Calculated properties

Task: estimate the rev-vdW-DF2 result for a bilayer of GaSe-type Ga2SeTe (Te-Ga-Ga-Se from the bottom) on ZrSe2 sliding from AbC AccA to AbC BaaB stacking (stacking listed bottom to top, anions in uppercase, layers strained to a common in-plane lattice constant) (remark: not checked against measurements).
Answer: lattice constant 3.856 Å

Task: estimate the r2SCAN+rVV10//rev-vdW-DF2 result for CpH adsorbed on Al/Cu-terminated θ-CuAl2(101) (remark: the same calculation in rev-vdW-DF2 missed its lab check on binding energies).
Answer: harmonic free energy of adsorption at 10 Pa (200 °C) 0.43 eV, harmonic free energy of adsorption at 10 Pa (300 °C) 0.70 eV and harmonic free energy of adsorption at 10 Pa (400 °C) 0.98 eV

Task: estimate the HSE06 on r2SCAN geometries result for an O atom (bonded to 3 Ga; 2.52 Å from the defect) at an O vacancy holding one H (charge -1; as H on metal; the missing O was bonded to 3 Ga; nearest metals Ga at 1.7 Å, Ga at 1.7 Å, Ga at 2.0 Å, Ga at 3.3 Å and Ga at 3.3 Å) in a-Ga₂O₃ (remark: such values missed their lab check; a learned potential made the glass; metals trap two of the electrons).
Answer: quadrupole coupling C_Q of ¹⁷O 4.77 MHz

Q: What does HSE06 on r2SCAN+rVV10 geometries give for hafnium-doped wurtzite AlN (6.25% of the cation sites) with 2.08% compensating cation vacancies ((0001) film under -2% biaxial strain, one quasirandom Al₄₄Hf₃N₄₈ supercell, lowest of the unconstrained polarization-reversal paths found, 48 f.u. reversed) (remark: not checked against measurements)?
A: The switching barrier is 79.5 meV per formula unit.

Q: What does RPBE at r2SCAN's lattice give for B on the Si site paired with a N-on-O antisite defect in Si₂N₂O in No. 36 (C1 geometry, q = +2) (remark: the ground state's spin is unsure)?
A: The bond length N-N (at the defect) is 1.296 Å and the bond length B-N (the shortest at the defect) is 1.389 Å.

Task: estimate the r²SCAN result for an In atom (bonded to 4 O and 1 H; to 5 O without the defect; 2.02 Å from the defect) at an O vacancy holding two H (charge +2; as one H on metal and a hydroxyl; the missing O was bonded to 2 In and 1 Ga; nearest metals Ga at 1.7 Å, In at 2.3 Å, In at 2.9 Å, In at 3.3 Å and Zn at 3.4 Å) in amorphous InGaZnO_x (In/Ga/Zn molar ratio 3/1/1) (remark: such values missed their lab check, which had only other elements; a learned potential made the glass; includes a lasting rearrangement of the glass).
Answer: quadrupole coupling C_Q of ¹¹⁵In -314 MHz and field-gradient asymmetry η 0.72

Q: What does r²SCAN give for an O atom (bonded to 2 In and 1 Ga; 2.77 Å from the defect) at an O vacancy holding one H (charge -1; as H on metal; the missing O was bonded to 2 Ga; nearest metals Ga at 1.4 Å, Ga at 1.7 Å, Ga at 2.6 Å, In at 2.9 Å and In at 3.5 Å) in amorphous indium gallium oxide with an atomic In:Ga ratio of 1:2 (remark: such values missed their lab check; a learned potential made the glass; metals trap two of the electrons, and in HSE06 such forms are almost never as stable as charge +1)?
A: The quadrupole coupling C_Q of ¹⁷O is 5.10 MHz and the field-gradient asymmetry η is 0.59.

Q: What does PBEsol on r2SCAN+rVV10 geometries give for substitutional La_Hf defect at the (010) 180° domain wall of Pca2_1 HfO₂ (tetragonal pattern conserved, polar layers in registry, ε_biax = -2% perpendicular to the polar axis, q = -1, defect at (0, 0, 0) in fractional coordinates of the non-polar parent cell, 52 Å² of wall per defect) (remark: not checked against measurements; the wall slides freely from some places; uncorrected for its images' field, which can attract the wall)?
A: The binding energy to the wall (positive if they attract) is 0.360 eV.

Q: What does binary-encounter-Bethe (BEB) theory on G0W0 levels//ωB97X-D3(BJ) give for gaseous CoCp(C2Me2)(CO) (name: (2-butyne)(carbonyl)(cyclopentadienyl)cobalt) (remark: not checked against measurements)?
A: The total electron-impact ionization cross section at 8 eV is 0.222 Å², the total electron-impact ionization cross section at 10 eV is 1.12 Å², the total electron-impact ionization cross section at 12 eV is 2.47 Å², the total electron-impact ionization cross section at 15 eV is 4.89 Å², the total electron-impact ionization cross section at 20 eV is 10.8 Å² and the total electron-impact ionization cross section at 30 eV is 19.8 Å².

Task: estimate the rev-vdW-DF2//r2SCAN+rVV10 result for the reaction In(CH3)3(g) + H* → In(CH3)2* + CH4(g) (exchange with a surface group; the molecule's C atom bonds to the surface group's H atom, and the rest of the molecule stays on the surface) at a surface N atom on hydrogen-covered InN(0001̄) (0.75 ML H coverage, 1.30 nm² surface cell) (remark: not checked against measurements).
Answer: adsorption energy before reaction (negative if bound) -1.52 eV, reaction energy (from the separated reactants to the separated products) -1.07 eV and reaction energy (from the separated reactants to the adsorbed products, before desorption) -0.84 eV

Q: What does r2SCAN molecular dynamics give for one impact of a neutral 25 eV Ar atom on bare Ge(100), with buckled dimers (p(2×2)) (incident along the normal, on a line that passes 0.78 Å from Ge 3.0 Å below the top and 1.28 Å from Ge 4.4 Å below the top, slab at 0 K, depths below the host's highest atom, negative above it) (remark: one trajectory, not a mean)?
A: The gain in potential energy (at 540.5 fs) is 8.51 eV.

Q: What does r2SCAN+rVV10 give for the band of the bend of OH bonded to Si (mixed with the Si-O stretch of OH bonded to Si; motion of the slab's own bonds; the 2nd highest in wavenumber of 3 such; one mode per cell) at the reacting site before the step B-O-H* + HfCl4 → B-O-HfCl3* + HCl (earlier: BCl3 binds at O-H and loses Cl as HCl, then H2O replaces the grafted group's Cl with OH, releasing HCl (twice)) on low-cristobalite SiO₂(101) (single-silanol coverage: 4.9 nm⁻²) (1.6 nm² per periodic cell) (remark: such values missed their lab check in r2SCAN+rVV10)?
A: The harmonic wavenumber is 951 cm-1.

Task: estimate the RPBE on r2SCAN+rVV10 geometries result for single Sr atom on freestanding 1T-HfSe₂ monolayer with two Se vacancies at nearest sites on opposite faces (remark: not checked against measurements; the empty opening is metastable).
Answer: barrier to pass through the sheet from where it lands 1.48 eV and barrier to pass through the sheet from its deepest site 1.49 eV

Q: What does RPBE at r2SCAN's lattice give for Be on Ga's site next to Si on In's site in CuAu-I ordered InGaAs2 in P-4m2 (In and Ga in alternate (001) planes (the real alloy is mostly random), charge 0, C1 symmetry, local vibrational mode: the 3rd highest of 6, shared by the defect's Be and Si)?
A: The harmonic wavenumber (64-site cell, one k-point) is 409 cm-1.

Task: estimate the ωB97M-V/SMD//B3LYP-D4 result for the aqueous-phase reaction in which the HO₂⁻ anion oxidizes the Si-H bond of a SiH(SiH₃)₂-H cluster used to model silicon (1 mol L⁻¹ etchant, stepwise oxidation mechanism, no extra explicit waters) (remark: this method missed its lab check; probably too high, as this functional overestimates saddles with a long O-O bond; with so few waters the separated reactants lie too high, so the etchant seems too reactive).
Answer: electronic energy of the second transition state relative to the separated reactants (H-O forms, Si-H breaks and O-O breaks) 21.0 kJ/mol

Q: What does RPBE on r2SCAN+rVV10 geometries give for a shorted capacitor of tetragonal (P4mm) PbTiO3 (001) on SrO-ended SrRuO3(001) and under Au(001) (17 cation planes thick, ending in TiO2, cubic perovskite SrRuO3 and fcc Au strained to fit the film, abrupt single-domain model, polarized away from the top interface) (remark: the same calculation in HSE06 missed its lab check; the top electrode is strained by up to 5.7%; sensitive to the k-mesh; carriers spilled into the film in r2SCAN+rVV10, so barriers and fields reflect a pinned band edge, not the interface)?
A: The electron barrier (interface that the polarization points away from) is 0.81 eV, the electron barrier (interface that the polarization points toward) is -0.33 eV, the hole barrier (interface that the polarization points away from) is 0.89 eV and the hole barrier (interface that the polarization points toward) is 2.03 eV.

Q: What does collision theory for hard spheres 5 Å across give for the gas-phase abstraction Al(N(CH3)2)3 + Cl → Al(CH3NCH2)(N(CH3)2)2 + HCl (remark: not checked against measurements; no saddle was found, and the real rate may be far lower; the pair may be trapped as a complex)?
A: The log10 of an upper bound on the rate constant in cm³ molecule⁻¹ s⁻¹ (100 °C, high-pressure limit) is -9.4, the log10 of an upper bound on the rate constant in cm³ molecule⁻¹ s⁻¹ (200 °C, high-pressure limit) is -9.3, the log10 of an upper bound on the rate constant in cm³ molecule⁻¹ s⁻¹ (300 °C, high-pressure limit) is -9.3 and the log10 of an upper bound on the rate constant in cm³ molecule⁻¹ s⁻¹ (400 °C, high-pressure limit) is -9.3.

Q: What does PBEsol on r2SCAN geometries give for Cd on the Al site in AlIr in No. 221 (remark: not checked against measurements)?
A: The solution energy (against bulk Cd and bulk Al) is 2.35 eV.

Q: What does PBEsol on r2SCAN geometries give for Ir on the C site in TiC in No. 225 (chemical-potential range limited by precipitation of the pure elements or by vacancies forming spontaneously, without other compounds as competing phases) (remark: not checked against measurements)?
A: The solution energy (Ti-rich, Ir from bulk Ir) is 5.17 eV and the solution energy (C-rich, Ir from bulk Ir) is 5.84 eV.

Task: estimate the r2SCAN on HSE06 geometries result for Si on the Al site paired with a vacancy on the N sublattice in AlN (charge +1, spin 1/2, about Cs symmetry, nucleus: Al with 3 N at 1.88 to 1.90 Å, 3.19 Å from the atom with the most spin, mean of 2 alike).
Answer: quadrupole coupling eQVzz/h of ²⁷Al 9.88 MHz and net spin on the atom (in its Voronoi cell) 0.111 electrons

Task: estimate the RPBE on rescaled PBEsol geometries result for the step along [0-11] (that of faces tilted towards (100)) on the (211) surface of W in Im-3m (unreconstructed, one layer high) (remark: the same calculation in r2SCAN+rVV10 missed its lab check; depends on the convention for the terraces' area, here their perpendicular projection).
Answer: step formation energy per length (extrapolated to an isolated step from terraces 4.6 to 15.5 Å wide) 138.3 meV/Å

Q: What does ωB97X-D3(BJ) give for the gas-phase reaction HfCp2Cl2 + Si(NH2)4 → Hf(NHSi(NH2)3)Cp2Cl + HCl (second reactant: a molecular model of an amino group; surface modeled: silicon nitride)?
A: The Hf-N distance (new bond in the first product) is 2.06 Å, the Hf-N Mayer bond order (new bond in the first product) is 1.08, the Hirshfeld charge on the Hf in the first product is 0.56 e, the H-Cl distance (new bond in the second product) is 1.28 Å and the H-Cl Mayer bond order (new bond in the second product) is 0.99.

Task: estimate the HSE06 on r2SCAN geometries result for a Ga atom (with a share of the trapped electrons; neighbours O at 1.84, 1.86 and 2.03 Å; nearest metal Ga at 2.37 Å; 1.58 Å from the defect) at an O vacancy (charge 0; the missing O was bonded to 3 Ga; nearest metals Ga at 1.6 Å, Ga at 1.7 Å, Zn at 3.4 Å, Zn at 3.4 Å and Ga at 3.5 Å) in amorphous gallium zinc oxide with an atomic Ga:Zn ratio of 2:1 (remark: such values missed their lab check; a learned potential made the glass; includes a lasting rearrangement of the glass).
Answer: quadrupole coupling C_Q of ⁷¹Ga 32.4 MHz and field-gradient asymmetry η 0.80

Q: What does r²SCAN give for B on Ga's site next to interstitial N in wurtzite GaN in P63mc (charge +3, Cs symmetry, local vibrational mode: the highest of 13, shared by the defect's N and B)?
A: The harmonic wavenumber is 1317 cm-1, the harmonic wavenumber (¹⁵N in place of ¹⁴N at the defect's N) is 1290 cm-1 and the harmonic wavenumber (¹⁰B in place of ¹¹B at the defect's B) is 1333 cm-1.

Q: What does HSE give for Cl on the Se site paired with In on the Zn site in ZnSe (most favourable atomic arrangement for each defect charge) (remark: not checked against measurements)?
A: The change in formation energy at a hydrostatic volume change of -1.5% (charge 0) is 70 meV, the change in formation energy at a hydrostatic volume change of +1.5% (charge 0) is -76 meV, the change in formation energy at -2% biaxial strain in the (001) plane in the most favourable orientation (charge 0) is -93 meV, the change in formation energy at +2% biaxial strain in the (001) plane in the most favourable orientation (charge 0) is -157 meV, the change in formation energy at -1% strain under uniaxial stress along [110] in the most favourable orientation (charge 0) is -55 meV and the change in formation energy at +1% strain under uniaxial stress along [110] in the most favourable orientation (charge 0) is -48 meV.

Task: estimate the DD-RSH-CAM result for an interstitial Mo atom in ordered Mg₀.₂₅Zn₀.₇₅Se in No. 215 (ordered alloy) (remark: a lower state may be missing; this method missed its lab check on levels).
Answer: emission width at 300 K (hole capture at charge +1) 0.32 eV

Q: What does r2SCAN+rVV10//rev-vdW-DF2 give for the reaction Ni(dmap)2* → Ni(dmap)* + dmap* on Al/Ni-terminated NiAl(110) precovered with 1.2 dmap per nm² (1.64 nm² cell, dmap: 1-dimethylamino-2-propoxide) (remark: the same calculation in rev-vdW-DF2 missed its lab check on clean surfaces' barriers; the layer has a lower arrangement that the search missed; the search may have missed a lower arrangement of the layer; the clean surface was searched harder than the layer; DFT didn't follow the whole path; the clean surface's value is doubtful; it binds differently on the clean surface)?
A: The energy of the transition state less that on the clean surface, both relative to the gas is -0.44 eV.

Q: What does RPBE-D3//r2SCAN+rVV10 give for aminated m-HfO₂(001) (3.8 bridging NH₂, 3.8 bridging OH per nm²) with adsorbed XeF₂ (molecular adsorption, coverage 0.95 nm⁻²) (remark: not checked against measurements; the surface is metastable, as it has a lower form; at best metastable, as a reacted form is lower in r2SCAN+rVV10)?
A: The adsorption energy (negative if bound) is -0.36 eV.

Task: estimate the r2SCAN-D4//ωB97X-D3(BJ) result for an intermediate of the gas-phase oxygen transfer Ru(CO)3 + N2O → RuO(CO)3 + N2 (singlet, in which the incoming O or N is bound to a CO's carbon, off the path) (remark: not checked against measurements).
Answer: enthalpy at 298 K relative to the separated reactants -349.6 kJ/mol

Q: What does r2SCAN on HSE06 geometries give for a substitutional S impurity in Si (charge +1, spin 1/2, about Td symmetry, nucleus: Si with 4 Si at 2.35 to 2.36 Å, 4.5 Å from the atom with the most spin, mean of 6 alike)?
A: The net spin on the atom (in its Voronoi cell) is 0.000 electrons.

Task: estimate the PW6B95-D3(BJ)//ωB97X-D3(BJ) result for vapor-phase GeH₂ insertion into a bond of SiCl(CH₃)₃ producing CH₃GeH₂SiCl(CH₃)CH₃ (remark: the same calculation in ωB97M-V missed its lab check on activation energies).
Answer: activation enthalpy at 298 K (from separated reactants, singlet path) 67.1 kJ/mol

Q: What does rev-vdW-DF2 on r2SCAN+rVV10 geometries give for the reaction Si-O + H2S → Si-SH + H-O of one molecule with one Si-O bond in H-free a-SiO_xC_y with 9 at.% C (cell composition Si₄₂C₁₀O₆₄) (at one Si–O–Si linkage of 125°, 1.68 Å breaking bond selected for a low-energy saddle point, target Si bonded to 3 O and 1 C, leaving O to 2 Si) (remark: not checked against measurements; the glass is a bond-switching model)?
A: The energy of the molecule beside the bond before it reacts (relative to the free gas and the empty glass) is -0.48 eV.